SiH3 on the Si-terminated (10-12) surface of TaSi2 precovered with 9.2 Cl/nm², 1.53 nm² cell / rev-vdW-DF2 (remark: this method missed its lab check on clean surfaces; the surface itself rearranges; the layer rearranges into a higher form than its reference, and a lower one may exist; may include a further rebuilding of the surface; the layer is metastable) / E_f (vs. SiH4(g), H2(g)) 0.54 eV / adsorption energy difference from the bare surface (positive if weaker) 1.43 eV
Al(C2H5)2 adsorbed on Al/Rh-terminated RhAl(110) / RPBE//rev-vdW-DF2 (remark: the same calculation in rev-vdW-DF2 missed its lab check) / formation energy w.r.t. Al(s) + CH4(g) + H2(g) 2.57 eV
TiNCl2 adsorbed on N/Ti-terminated TiN(100) / rev-vdW-DF2 (remark: this method missed its lab check) / formation energy referenced to solid Ti and gas-phase HCl, NH3 and H2 -4.60 eV
F_O defect in a-In-Ga-Zn-O with a cation ratio of In:Ga:Zn = 1:3:6, at an O site originally bonded to Ga at 1.83 Å, Zn at 2.04 Å, In at 2.13 Å, Fermi level at the conduction band minimum, against ½F2 and ½O2 / r2SCAN (remark: a learned potential made the glass; not checked against measurements; one site in one model) / charged-state formation energy (q = +1) -0.81 eV
a-Al2O3/a-InGaZn4O7 interface with a nearby oxygen vacancy, 0.2 Å into the amorphous Al2O3 from interface 1, at a site bonded to 1 Al + 1 Ga + 2 Zn, Fermi level at the VBM of amorphous InGaZn4O7, against O2 molecules / HSE06 (remark: one site in one model; a nearby site is lower; a lower state of another sort isn't counted; not checked against measurements) / ΔH_f (q = +1) 2.48 eV
atomic H adsorbed on Al/Ni-terminated NiAl(110) precovered with 8.5 CO per nm², 0.94 nm² cell / RPBE//rev-vdW-DF2 (remark: the same calculation in rev-vdW-DF2 missed its lab check on clean surfaces) / formation energy with H2(g) as the reference state 0.30 eV / adsorption energy difference from the bare surface (positive if weaker) 0.47 eV
F on O's site in amorphous In-Ga-Zn oxide (In:Ga:Zn = 5:1:3), at an O site originally bonded to Zn at 1.90 Å, Zn at 2.10 Å, In at 2.11 Å, In at 2.15 Å, Fermi level at the conduction band minimum, against ½F2 and ½O2 / DD-PBE0 (remark: a learned potential made the glass; not checked against measurements; one site in one model) / charged-state formation energy (q = +1) -0.92 eV / charged-state formation energy (q = -1) 1.25 eV
N_O defect in amorphous InGaZnO4 with a low mass density of 4.75 g cm⁻³, at an O site originally bonded to Ga at 1.83 Å, In at 2.10 Å, In at 2.21 Å, Fermi level at the conduction band minimum, against ½N2 and ½O2 / HSE06 (relaxed in HSE06) (remark: a learned potential made the glass; not checked against measurements, and a related check on crystals missed; one site in one model) / charged-state formation energy (q = +1) 6.31 eV / charged-state formation energy (q = 0) 4.60 eV / charged-state formation energy (q = -1) 4.02 eV